DFT results

tetragonal Pt5CdAs in P4/mmm, #123 by r2SCAN → imaginary part of the dielectric constant due to interband transitions at 0.5 eV 37, imaginary part of the dielectric constant due to interband transitions at 0.75 eV 34, imaginary part of the dielectric constant due to interband transitions at 1 eV 54, imaginary part of the dielectric constant due to interband transitions at 1.25 eV 48, imaginary part of the dielectric constant due to interband transitions at 1.5 eV 37, imaginary part of the dielectric constant due to interband transitions at 2 eV 32
orthorhombic HfZn2Ge2 in Cmcm, #63 by r2SCAN → shear modulus μ 44.4 GPa, Young modulus 118 GPa, Poisson's ratio 0.32, ρ 9.25 g/cm³, incompressibility K 110 GPa, universal elastic anisotropy index 1.2